First-principles data

m-ZrO₂, Pd_Zr, charge -3, spin 1/2, about C1 symmetry, nucleus: Zr with 7 O at 1.96 to 2.31 Å, 3.69 Å from the atom with the most spin
functional: DD-PBE0 on HSE06 geometries
remark: not checked against measurements
quadrupole coupling eQVzz/h of ⁹¹Zr: 25.0 MHz